## B1 Ga1 Ir2 Y1 (Cmcm, #63)
r2SCAN results
average net Bader charge per Y atom: 1.87 e
average net Bader charge per Ir atom: -1.26 e
average net Bader charge per Ga atom: 0.42 e
average net Bader charge per B atom: 0.23 e

## Ir4 Mn1 P3 Y2 (P-4m2, #115)
r2SCAN results
minimum iridium–phosphorus bond distance d_min: 2.27 Å
minimum manganese–iridium bond distance d_min: 2.41 Å
minimum yttrium–phosphorus bond distance d_min: 3.06 Å

## Ag1 Bi5 S8 (F-43m, #216)
r2SCAN+rVV10 results
average net Bader charge per Ag atom: 0.49 e
average net Bader charge per Bi atom: 1.38 e
average net Bader charge per S atom: -0.92 e

## Ba1 In2 Pt1 Zn1 (P4/nmm, #129)
r2SCAN results
unscreened free-carrier plasma energy ħω_p: 4.22 eV
smallest eigenvalue of the unscreened plasma frequency tensor: 2.96 eV
position of the lowest plasmon resonance: 10.75 eV
plasmonic quality factor −ε1/ε2 at 633 nm: 0.63
percentage of solar radiation absorbed by an opaque slab: 36 %
T_lum (film thickness 10 nm): 31 %